DFT results

| formula | space group | system | experimental value | method | remark | result |
|---|---|---|---|---|---|---|
| AlB2-type B<sub>2</sub>Y | - | +0.75% uniaxial deformation along [1-100] | - | rSCAN | - | density of states within about 0.2 eV of the Fermi energy 0.281 states/eV per atom; mean Fermi speed 6.571 10⁵ m/s; strain energy 0.700 meV atom⁻¹; uniaxial tensile stress (negative in compression) 2.597 GPa |
| Ba2TiRuO6 | Fm-3m | - | - | SevenNet-0 (machine-learned potential) | - | Hill shear modulus 72.06 GPa; modulus of elasticity (Hill average) 186.5 GPa; Voigt-Reuss-Hill Poisson ratio ν<sub>VRH</sub> 0.294; longitudinal sound velocity v<sub>l</sub> (polycrystalline) 6.160 km s⁻¹; transverse elastic wave velocity in the polycrystal 3.326 km s⁻¹; Debye temperature Θ<sub>D</sub> from the average sound velocity 467.1 K |
| Cd<sub>6</sub>HgTe<sub>7</sub> | R3m, #160 | -1.5% uniaxial deformation along [0001] | - | RPBE | - | strain energy 1.143 meV atom⁻¹; uniaxial tensile stress (negative in compression) -0.636 GPa |
| B2 AlCo | Pm-3m, #221 | - | Young's modulus 300 GPa | SevenNet-l3i5 (machine-learned potential) | - | Hill shear modulus 86.69 GPa; modulus of elasticity (Hill average) 224.6 GPa; elastic stiffness c11 257.8 GPa; elastic stiffness c12 145.3 GPa; elastic stiffness c44 115.9 GPa |
| Si<sub>8</sub>Ti<sub>3</sub>W | Amm2, #38 | -1% uniaxial deformation along [100] | - | PBE | - | lattice constant a 7.086 Å; lattice constant b 3.540 Å; c-axis lattice parameter 13.64 Å; mass per unit volume 5.361 g cm⁻³; ⟨d<sub>NN</sub>⟩ 2.491 Å; shortest Ti–neighbor distance in the first coordination shell 2.552 Å |
| IK<sub>10</sub>N<sub>3</sub> | P-6m2, #187 | +1.2% uniaxial deformation along [0001] | - | PBEsol | - | strain energy 0.486 meV atom⁻¹; uniaxial tensile stress (negative in compression) 0.347 GPa |
| CrMoO<sub>6</sub>Sr<sub>2</sub> | P4/mmm, #123 | ε<sub>biax</sub> = +2% in the (001) plane | - | LDA | not the ground state; doubtful | strain energy 10.01 meV atom⁻¹ |
| Ni<sub>3</sub>Ti | Pm-3m, #221 | with the lattice vectors of FeNi<sub>3</sub> | - | revPBE | - | net magnetization 0.0 Bohr magnetons per atom |